Computed values

GFN1-xTB (tight binding) gives alpha-silicon nitride (No. 159) (-0.5% uniaxial strain along [0001]) a strain energy of 0.222 meV/atom and a uniaxial stress (tension positive) of -1.352 GPa. r2SCAN meta-GGA gives Hf2Nb2CrN5 (I4/mmm) (-1.2% biaxial strain in the (001) plane) a net magnetic moment μ of 0.26 μB/atom.